Calculated properties

1. B_Si at the a-Ni0.50Si0.50/Si contact (plane 3, site 1, 4 Si neighbours, sample 4): r²SCAN (VASP, relaxed) segregation energy relative to the bulk -0.1 eV, electron barrier height shift 0.423 eV, ΔV on dopant incorporation -11.5 Å³
2. Σ17(410) molybdenum grain boundary with oxygen in interstice 1 and sulfur replacing the host atom at the compact site: LDA (CP2K, on a learned potential's structure, f shell: True) RA product 0.99 fΩ m²
3. a Σ13(134) grain boundary in Mo with C in hole 1: r2SCAN excess free volume 0.299 Å, RA product 0.823 fΩ m²
4. O/Ti(0001) at +2% strain: the mean of r²SCAN and BEEF-vdW adsorption energy ΔE_O at θ = 1/4 ML -6.12 eV, adsorption energy of oxygen on increasing the coverage from 1/4 to 1/2 ML -5.84 eV, E_ads(O) from 1/2 to 1 ML -5.08 eV, change in surface work function upon adsorption of 1/4 ML -0.18 eV, out-of-plane O vibration frequency at 1/4 monolayer 458 cm⁻¹, energy change on swapping the surface and subsurface layers under oxygen 0.00 eV/atom